Computed values

## Sb2SeTe2 in R-3m, freestanding sheet, N = 2 layers
HSE06 hybrid DFT results
EA: 4.67 eV

## NbFeSb half-Heusler, (110) surface plane, 4.2 Å thick film
DFT (PBE) results
remark: doubtful
EA: 3.85 eV

## ordered InSe0.5S0.5 in R3m, freestanding sheet, N = 4 layers
HSE06@PBE results
remark: doubtful
EA: 5.03 eV

## B2NP in R3m, (11-20) surface plane, 7.3 Å thick film
DFT (PBE) results
EA: 4.82 eV

## ordered WTe1.5S0.5 in Cm, freestanding sheet, N = 2 layers
DFT-LDA results
remark: doubtful
EA: 4.04 eV

## ordered Mg0.4Cd0.4Hg0.2S in R3m, (11-20) surface plane, 8.2 Å thick film
PBE+D3 results
EA: 3.77 eV

## ordered Mg0.75Zn0.25O in P3m1, (11-20) surface plane, 6.6 Å thick film
r2SCAN+D4 results
EA: 2.89 eV

## Ga3TeSe2 in Cm, sheet, 2 layers
PBE0@PBE results
EA: 3.36 eV

## anatase-type ZrO2, (001) surface plane, 5.3 Å thick film
HSE06@PBE results
EA: 1.53 eV
experimental value: ZrO2 (phase not stated): electron affinity 2.5 eV

## Sb2Se2Te in R3m, sheet, 3 layers
PBE+D3(BJ) results
remark: doubtful
EA: 4.22 eV

## HfO2 in P42/nmc, (100) surface plane, 9.0 Å thick film
vdW-DF-cx results
EA: 1.85 eV
experimental value: HfO2 (phase not stated): electron affinity 2.5 eV

## Bi2SSeTe in R3m, freestanding sheet, N = 2 layers
PBE+D3(BJ) results
remark: doubtful
EA: 5.27 eV